wurtzite Al0.75Sc0.25N with Ga on 8.33% of the cation sites ((0001) film at 0% biaxial strain, one quasi-random Al32Sc12Ga4N48 cell, uniform polarization reversal through the layered hexagonal structure) was studied in r²SCAN+rVV10 (remark: not checked against measurements), where its ΔE_sw (switching barrier) equals 307.5 meV per formula unit and its relative energy of the reversed state (initial state = 0, dopants not redistributed) equals 5.3 meV per formula unit.
Within detailed balance with unit sticking on RPBE//rev-vdW-DF2, Cl(ads) as an atomic adsorbate on Si-terminated TaSi₂(101̄2) (remark: the same calculation in rev-vdW-DF2 missed its lab check on binding energies) is found to have a log10(k_des/s⁻¹) at 200 °C of -18.2, a log10(k_des/s⁻¹) at 300 °C of -12.5 and a log10(k_des/s⁻¹) at 400 °C of -8.5.
A Hf atom (in C9H24HfN3; bonded to 3 N, and to O of the surface) of the adsorbed product of the step O-H* + Hf(NEtMe)4 → O-Hf(NEtMe)3* + HNEtMe on OH- and H-passivated Ge(100)-2×1 (one of each per dimer, OH lining one side of the row and H the other) (surface concentration Γ = 0.78 nm⁻²) was studied in r²SCAN on r²SCAN+rVV10 geometries (remark: the product may have lower forms), where its ground-state q_Bader(Hf) equals 2.38 e, its Bader charge on core-ionised Hf, counting the hole's positive charge equals 2.39 e and its gain in QTAIM electron population of the adsorbate due to the core hole (exaggerates the charge transfer) equals 0.26.
the gas-phase reaction Ag(NH2) → Ag + NH2 was studied in a collision-limit estimate on ωB97M(2)//PBE0-D3(BJ) (remark: not checked against measurements), where its maximum possible log10 k∞ at 200 °C, k∞ in s⁻¹ equals -4.8, its maximum possible log10 k∞ at 300 °C, k∞ in s⁻¹ equals -1.2 and its maximum possible log10 k∞ at 400 °C, k∞ in s⁻¹ equals 1.3.
Within binary-encounter-Bethe (BEB) theory on Hartree-Fock orbitals with an ωB97M-V threshold, gaseous Ru(PhEt)(dmbd) (name: (2,3-dimethylbutadiene)(ethylbenzene)ruthenium) (remark: not checked against measurements; Hartree-Fock's electronic state may differ from DFT's) is found to have a total electron ionization (EI) cross-section maximum of 38.8 Å² and a peak position of the electron-impact ionization cross section of 74 eV.
Within r²SCAN+rVV10//rev-vdW-DF2, O2 adsorbed on Ru(10-11) (remark: the same calculation in rev-vdW-DF2 missed its lab check on binding energies; some starts fell apart, so it may be short-lived) is found to have a G_ads (harmonic), 10 Pa, 200 °C of -1.20 eV, a G_ads (harmonic), 10 Pa, 300 °C of -0.96 eV and a G_ads (harmonic), 10 Pa, 400 °C of -0.72 eV.
The P_{Si}–v_{O} complex in alpha-quartz silica in P3₂21 (net magnetization 1 μB (q = 0), 0 μB (q = -1), metastable geometry for q = -1) was studied in HISS (remark: such values missed their lab check), where its emission FWHM at 0 K for hole capture in charge state -1 equals 0.63 eV.
Within transition-state theory on optB88-vdW//r²SCAN+rVV10, trimethoxy(propyl)silane adsorbed on amorphous HfO₂ with 6.7 OH/nm² (cell footprint 1.19 nm²) (remark: not checked against measurements; one patch of a glass that a learned potential made) is found to have an Arrhenius activation energy E_a,des for desorption of the intact molecule, T = 250 °C of 1.46 eV, a common logarithm of k_des in s⁻¹ for the molecularly adsorbed species leaving intact at 150 °C of 3.3, a common logarithm of k_des in s⁻¹ for the molecularly adsorbed species leaving intact at 250 °C of 6.7, a common logarithm of k_des in s⁻¹ for the molecularly adsorbed species leaving intact at 350 °C of 8.9 and a common logarithm of k_des in s⁻¹ for the molecularly adsorbed species leaving intact at 450 °C of 10.5.
Within RPBE//rev-vdW-DF2, the (102) surface of Rh2Si in Pnma (outer planes as cut: Rh/Rh/Rh/Si at depths of 0.0/0.4/0.9/1.1 Å, axes: 5.5 × 3.9 × 7.4 Å) (remark: not checked against measurements) is found to have a work function Φ of 4.50 eV.
Within r2SCAN, an O atom (bonded to 2 In and 2 Zn; 3.42 Å from the defect) at an O vacancy holding one H (charge +1; as H on metal; the missing O was bonded to 2 In and 1 Ga; nearest metals Ga at 1.9 Å, In at 2.1 Å, In at 2.7 Å, In at 3.5 Å and In at 3.6 Å) in amorphous InGaZnO₄ (remark: not checked against measurements; a learned potential made the glass; without the cell's charged background, about 0.2 eV higher per unit of positive charge; with the core hole its sign may differ) is found to have an initial-state ΔBE(O 1s) vs. the O mean in the defect-free film of 0.54 eV and an O 1s BE shift (initial state only, same atom, defective minus pristine) of 0.14 eV.
the gas-phase reaction cyclo[CH(CH2CH3)CH2CH2CH2CH2CH2] → cyclo[CH(CH2)CH2CH2CH2CH2CH2] + CH3 was studied in ωB97M(2)//PBE0-D3(BJ) (remark: not checked against measurements), where its heat of reaction, ΔH, at 298 K equals 378.5 kJ/mol.
Within DD-RSH-CAM, interstitial B in As2Se3 in C2/m is found to have a B–As nearest-neighbour bond length for charge +3 of 2.03 Å, a B–Se nearest-neighbour bond length for charge +1 of 2.04 Å and a B–Se nearest-neighbour bond length for charge -3 of 2.05 Å.
Within HSE06, Co on Mo's site in free-standing monolayer 2H-MoSe2 (remark: the spin is unsure; may be a broken-symmetry spin state; such sites, shapes and spins missed their lab check) is found to have a total spin moment, charge state +1 of 0.0 μB and a total spin moment, charge state 0 of 3 μB.
Within r²SCAN+rVV10, a gain peak (mostly the symmetric C-H stretch of CH3 bonded to Si; the higher in wavenumber of 2 such) in the infrared difference spectrum (after less before, reacting groups only, field normal to the surface, 20 cm-1 line width) of the step O-H* + SiMe3(NMe2) → O-SiMe3* + HNMe2 on (111)-oriented bixbyite In₂O₃ with a hydroxylated surface (bridging OH: 3.4 nm⁻²) (cell covering 1.8 square nanometres) (remark: not checked against measurements; noisy force constants; the product may have lower forms) is found to have a gain in integrated IR intensity per cell, taken as that of one line of matching height of 1.5 km/mol.
an additional F atom in a-MoN (individual cell, minimum-energy site, local environment: Mo at 2.08, 2.22, 2.40 Å) was studied in r2SCAN (remark: a most stable site has a host atom moved to another place, and a lower one may have been missed; a learned potential made the glass), where its ω_min of the three F vibrational modes in the frozen-host approximation equals 218 cm⁻¹, its ν_2 of F (fixed host, ν_1 ≤ ν_2 ≤ ν_3) equals 297 cm⁻¹ and its vibrational frequency ν_max of F (highest of 3 modes, fixed host) equals 401 cm⁻¹.
Within r²SCAN on r²SCAN+rVV10 geometries, a C atom (in C5HF6O2; bonded to O and 2 C; one of 2 alike) of reacted hexafluoroacetylacetone (enol) (split into C5HF6O2 (on Zr) and H (on O)) on hydroxylated monoclinic ZrO2(-111), with 4.5 bridging OH per nm² (coverage 0.75 per nm²) (remark: other products may be lower) is found to have a ground-state q_Bader(C) of 0.94 e and an initial-state ΔBE(C 1s) range across like atoms (max − min) of 0.07 eV.